| Formula | Space group | System | Theory | Remark | Result |
|---|---|---|---|---|---|
| alpha-quartz SiO2 | P3221 | B on Si's site next to P on Si's site, charge -1, spin 1/2, about C1 symmetry, nucleus: Si with 4 O at 1.60 to 1.63 Å, 3.13 Å from the atom with the most spin | r2SCAN on HSE06 geometries | this charge is never the stable one; the isotropic part lacks core polarization | isotropic ²⁹Si hyperfine coupling a -11.5 MHz; axial ²⁹Si hyperfine coupling b (A∥ = a + 2b) -2.19 MHz |
| Σ31 (51-60)[0001] symmetric tilt grain boundary in hcp Ru | - | - | LAK + Landauer transport | the same calculation in r2SCAN missed its lab check; a lower structure may exist | specific resistance 0.685 fΩ m²; mean electron reflection probability 49.7 %; Landauer conductance per area 0.7256 ×10¹⁵ S/m² |
| an isolated pair of neutral Rh and La atoms | - | lowest electronic state found, spin-unrestricted | scalar-relativistic Hartree-Fock | unlike r2SCAN's | net number of unpaired spins (0.7 Å apart) 4; net number of unpaired spins (0.8 Å apart) 4; net number of unpaired spins (0.9 Å apart) 2 |
| amorphous oxide with a metal composition of In:Ga:Zn = 2:1:2 | - | H atom (neighbours Zn at 1.66 Å (which has 4 O); nearest O at 2.66 and 2.68 Å) with the most spin in its sphere at interstitial H (charge 0; as H on metal; nearest metals Zn at 1.7 Å, Ga at 3.0 Å, Zn at 3.4 Å, In at 3.4 Å and In at 3.5 Å) | r2SCAN meta-GGA | a learned potential made the glass; the structure isn't a minimum in HSE06; this form is never the stable one in HSE06 | isotropic ¹H hyperfine coupling 931 MHz; principal ¹H hyperfine value (smallest in size) 930 MHz; principal ¹H hyperfine value (middle in size) 931 MHz; principal ¹H hyperfine value (largest in size) 933 MHz |
| W (110), bare | - | reaction [C4H7O]* + HfCl4 → Cl* + [C4H7O]HfCl3* at a full inhibitor layer of butanoic acid (bound by nPrCOOH → C4H7O* + O* + ½ H2; 4.0 per nm²), 1.48 nm² cell, gas at 10 Pa | transition-state theory on optB88-vdW//r2SCAN+rVV10 | not checked against measurements; the product can fall back, so it assumes a further step that takes 1 s; with estimated vibrations | log10 of the net rate per site in s⁻¹, ignoring competing reactions (150 °C) -7.2; log10 of the net rate per site in s⁻¹, ignoring competing reactions (250 °C) -8.5; log10 of the net rate per site in s⁻¹, ignoring competing reactions (350 °C) -9.3 |
| otherwise hydrogen-saturated 2×1 silicon (001) surface | - | gain peak (mostly the symmetric stretch of H bonded to B and Si) in the infrared difference spectrum (after less before, reacting groups only, field normal to the surface, 20 cm-1 line width) of the step B2H6(g) → BH3* + BH3(g) (at the two atoms of one dimer (bare Si and bare Ge)), 2.4 nm² cell | r2SCAN+rVV10 | the product may have lower forms | harmonic wavenumber 1719 cm-1 |
| polar orthorhombic (space group No. 29) Hf₀.₅Zr₀.₅O₂ co-substituted with Y (12.5% of cation sites) and Ce (6.25% of cation sites) plus compensating O-site vacancies (3.12% of O sites) | - | stress-free, one quasi-random Hf13Zr13Y4Ce2O62 cell, uniform polarization reversal with oxygen crossing the cation planes, through Pbcm | r2SCAN+rVV10 | this method missed its lab check; the polar phase is strongly distorted; a more distorted form of the stress-free polar phase is lower; real films switch at far lower fields | intrinsic coercive field from the path's steepest slope (forward) 28.6 MV/cm; intrinsic coercive field from the path's steepest slope (backward) 20.0 MV/cm |
| fragmentation of gaseous ZrHCl₂⁺ to ZrCl₂⁺ and a neutral H atom | - | - | ωB97M-V//ωB97X-D3(BJ) | not checked against measurements | dissociation energy at 0 K 2.66 eV |
| RhSi | Pnma | 0.2 at.% excess Si | RPBE + transition-state theory with r2SCAN vibrations | the same calculation in r2SCAN missed its lab check on diffusion in compounds; a lower path may exist | Arrhenius activation energy at 300 °C of the net-transport (not tracer) diffusivity of Rh (along a) 2.94 eV; log10 of the net-transport (not tracer) diffusivity of Rh in cm²/s at 100 °C (along a) -41.8; log10 of the net-transport (not tracer) diffusivity of Rh in cm²/s at 300 °C (along a) -28.4; log10 of the net-transport (not tracer) diffusivity of Rh in cm²/s at 400 °C (along a) -24.5 |
| Y,Ce-codoped t-HfO₂ (P42/nmc) with 12.5% Y and 6.25% Ce on the cation sublattice and 3.12% of O sites vacant for charge compensation | - | stress-free, one quasi-random Hf26Y4Ce2O62 cell | HSE06 hybrid DFT | the same calculation in r2SCAN+rVV10 missed its lab check; the tetragonal cell is distorted, and is tetragonal only on average; linear only in small fields; functionals disagree widely | mean static permittivity (at fixed strain) 25.3; lowest principal static permittivity (at fixed strain) 21.6; middle principal static permittivity (at fixed strain) 26.2; highest principal static permittivity (at fixed strain) 28.1 |
| Rh | Fm3̄m | CTB on (111), under 2% tensile biaxial strain in the plane | r2SCAN meta-GGA | rough | expansion normal to the fault -0.01 Å |
| [Ni(HO₂)₂(H₂O)₄](aq) | - | octahedral, triplet, ligand bound by 2 O, protonated at O ×2; ligand, in any protonation state: peroxide | ωB97M-V/SMD//B3LYP-D4 with no outer waters | - | HOMO energy -8.595 eV; LUMO energy (may be a diffuse state) 0.682 eV; continuum solvation energy -177.5 kJ/mol; dipole moment 6.08 D |
| the reaction CH3CH2NHCH3* → CH3NHCH2CH2* + H* on Ni(111) | - | - | rev-vdW-DF2 | this method missed its lab check | activation barrier from the adsorbed reactant 0.73 eV; energy of the transition state relative to the gas-phase reactant -0.48 eV |
| substitutional F at the O site in low-density amorphous InGaZnO₄ (ρ = 4.75 g/cm³) | - | at an O site originally bonded to Ga at 1.83 Å, Zn at 2.00 Å, In at 2.06 Å, Fermi level at the conduction band minimum, against ½F2 and ½O2 | HSE06 hybrid DFT | a learned potential made the glass; not checked against measurements; one site in one model; includes a lasting rearrangement of the glass | formation energy (charge -1) -0.10 eV |
| t-phase HfO₂ (space group P42/nmc) with 12.5 cation% Ti | - | clamped to the polar phase's (001) plane at +2% biaxial strain, in its own lowest orientation, one quasi-random Hf28Ti4O64 cell | r2SCAN+rVV10 | the tetragonal cell is distorted, and is tetragonal only on average | mean Bader charge of Ti 2.34 e; mean Bader charge of Hf 2.73 e; mean Bader charge of O -1.34 e |
| Cu on Ta's site in amorphous TaB2 | - | mean over sites | r2SCAN meta-GGA | not checked against measurements; a learned potential made the glass | substitution energy (against bulk Cu and bulk Ta) 2.03 eV |
| TiSi₂ (C54) (120) twin boundary | - | with a the shortest axis and c the longest | r2SCAN meta-GGA | a lower structure may exist | shortest Si-Si distance 2.32 Å; shortest Si-Ti distance 2.41 Å; shortest Ti-Ti distance 2.95 Å |
| monoclinic HfO2 | P21/c | interstitial Fe, charge +1, spin 3/2, about Ci symmetry, nucleus: Hf with 7 O at 2.03 to 2.26 Å, 4.68 Å from the atom with the most spin, mean of 2 alike | r2SCAN on HSE06 geometries | - | net spin on the atom (in its Voronoi cell) 0.002 electrons |
| the reaction AlH(CH3)Cl* → AlHCl* + CH3* on Al/Ir-terminated IrAl(110) | - | - | r2SCAN+rVV10//rev-vdW-DF2 | the same calculation in rev-vdW-DF2 missed its lab check | energy of the transition state relative to the gas-phase reactant -2.71 eV |
| gaseous IrOF | - | name: fluorooxoiridium | ωB97M-V//ωB97X-D3(BJ) | - | change in the cation's energy on relaxing from the neutral's geometry -0.06 eV; change in the anion's energy on relaxing from the neutral's geometry -0.27 eV |
| wurtzite GaN | P6₃mc | silver substituting for gallium (AgGa), in its lowest form at each charge | r2SCAN meta-GGA | not checked against measurements | relaxation volume (charge 0) 7.2 Å³; slope of the formation energy with tensile biaxial strain in the (001) plane (charge 0) -81 meV/%; slope of the formation energy with tensile strain under uniaxial stress along [100] (charge 0, minimum over orientations) -28 meV/%; slope of the formation energy with tensile strain under uniaxial stress along [100] (charge 0, maximum over orientations) -26 meV/% |
| amorphous Al2O3 with 7.2 OH per nm² | - | S atom (in F2S; bonded to 2 F, and to O of the surface) of reacted SF4 (split into F2OS (with O from the slab, with no bond to the surface), HF (with H from the slab, with no bond to the surface) and F (on Al)), coverage 0.90 per nm² | PBEsol ΔSCF on r2SCAN+rVV10 geometries | not checked against measurements; one small patch, and a learned potential made the glass; the surface is metastable, as it has a lower form; other products may be lower; less sure, as electrons probably drifted into a level that the hole pulls down | core-level S 2p3/2 binding-energy shift (relative to S bonded to 4 F in gaseous SF4) -3.37 eV |
| 4H-SiC | P63mc | Fe on Si's site, 4H polytype, hexagonal (h) Si site, charge -1, 5 unpaired electrons, no free-carrier scattering, 1e20 defects/cm³, 300 K, relaxation-time approximation | PBEsol (partly with r2SCAN force constants) + T-matrix and Boltzmann transport | the same calculation in r2SCAN missed its lab check on dopants that give free carriers; the defect's scattering is probably a little low; leaves out scattering by the defect's spin or reorientation | phonon frequency (below which 50% of the heat is carried) 3.1 THz; phonon mean free path (below which 50% of the heat is carried) 1300 nm |
| thermal Mo ALD on Mo(110) (MoF₆/purge/AlH₃(N(CH₃)₃)/purge) | - | doses: 10 Pa for 2 s then 100 Pa for 10 s, with 5 s purges | a mean-field microkinetic model on rev-vdW-DF2 (worse than guessing on published processes) | this model missed its lab check; some by-products' volatility is assumed; saturation is unsure, as dense layers rebuild the surface; by-products leave only because the model's crowding weakens their binding; the cycles deposit an excess of the co-reactant's metal, off the film's composition, with solid AlN favoured; the co-reactant alone keeps depositing its own metal; the outcome rests on a by-product's vapour pressure, which is very unsure; the cycles swing, perhaps falsely, and their mean is taken | net Mo growth per cycle (300 °C) 0.30 atoms/nm² |
| Al-doped rutile TiO₂ with 2 Al replacing Ti and 1 O vacancy per 16 formula units | - | lowest arrangement found, (100) film at +2% biaxial strain, space group P1 | HSE06 on r2SCAN+rVV10 geometries | not checked against measurements; the rutile cell can't hold a distortion that may lower it | theoretical band gap 3.60 eV |
| Si₀.₅Ge₀.₅ (001) 2x1, clean, fully strained to Si, in-plane strain −2.0% | - | reaction PH3(g) → PH2* + H* (dissociative adsorption) at the two atoms of one dimer (bare Si and bare Si), 2.36 nm² cell | HSE06-D3(BJ)//r2SCAN+rVV10 | not checked against measurements; one random arrangement of the alloy | adsorption energy before reaction (negative if bound) -1.50 eV; reaction energy (from the separated reactants to the product) -2.33 eV |
| amorphous oxide with a metal composition of In:Ga:Zn = 5:1:6 | - | O atom (bonded to 2 In and 1 Zn; 2.67 Å from the defect) at interstitial H (charge -1; as H on metal; nearest metals In at 1.8 Å, Zn at 2.2 Å, Zn at 2.5 Å, Zn at 3.2 Å and In at 3.3 Å) | r2SCAN meta-GGA | such values missed their lab check; a learned potential made the glass; usually not the lowest form at this charge | quadrupole coupling C_Q of ¹⁷O 4.35 MHz; field-gradient asymmetry η 0.49 |
| In on Si's site in free-standing monolayer MoSi2N4 | - | - | HSE06 hybrid DFT | - | most stable charge with Fermi level in mid gap -1 e; highest stable charge 0.00 e; lowest stable charge -1 e |
| amorphous oxide with a metal composition of In:Ga:Zn = 2:3:1 | - | Ga atom (bonded to 5 O; 2.99 Å from the defect) at interstitial H (charge -1; as H on metal; nearest metals Ga at 1.6 Å, In at 2.2 Å, Ga at 3.0 Å, Zn at 3.0 Å and Ga at 3.3 Å) | r2SCAN meta-GGA | such values missed their lab check; a learned potential made the glass; usually not the lowest form at this charge; includes a lasting rearrangement of the glass | quadrupole coupling C_Q of ⁷¹Ga 11.3 MHz; field-gradient asymmetry η 0.51 |
| amorphous oxide with a metal composition of In:Ga:Zn = 1:3:2 | - | O atom (bonded to 1 In and 2 Ga; 3.45 Å from the defect) at an O vacancy (charge +2; the missing O was bonded to 2 In, 1 Ga and 1 Zn; nearest metals Ga at 2.1 Å, In at 2.3 Å, Zn at 2.5 Å, In at 2.7 Å and Ga at 3.6 Å) | HSE06 on r2SCAN geometries | such values missed their lab check; a learned potential made the glass; includes a lasting rearrangement of the glass | quadrupole coupling C_Q of ¹⁷O 5.41 MHz |
| GaF₃(011̄2) at its fivefold site | - | reaction Ga(NH3)2* + 3 F* → Ga vacancy + GaF3(NH3)2(g) at a top Ga atom (originally bonded to 5 F), 2.01 nm² cell | HSE06-D3(BJ)//r2SCAN+rVV10 | not checked against measurements; a state may be metastable | desorption energy of the etch product 4.30 eV |
| gaseous InH(OtBu) | - | name: (tert-butoxo)hydridoindium | binary-encounter-Bethe (BEB) theory on Hartree-Fock orbitals with an ωB97M-V threshold | not checked against measurements | total electron-impact ionization cross section at 50 eV 15.2 Å²; total electron-impact ionization cross section at 70 eV 16.3 Å²; total electron-impact ionization cross section at 100 eV 16.1 Å²; total electron-impact ionization cross section at 200 eV 13.1 Å²; total electron-impact ionization cross section at 500 eV 7.92 Å²; total electron-impact ionization cross section at 1000 eV 4.87 Å² |